DFT results

Within PBEsol on HSE06 geometries, interstitial Fe complexed with B at a substitutional site (Fe_{i}–B_{Si}) in elemental silicon (Si) (charge +1, spin 2, about Cs symmetry, nucleus: Si with 1 B at 2.14 Å, 3 Si at 2.37 to 2.45 Å and 1 Fe at 2.64 Å, 2.64 Å from the atom with the most spin) (remark: the isotropic part lacks core polarization) is found to have an isotropic hyperfine constant a(²⁹Si) of -3.71 MHz and a ²⁹Si dipolar hyperfine coupling T (A∥ = a_iso + 2T) of -0.59 MHz.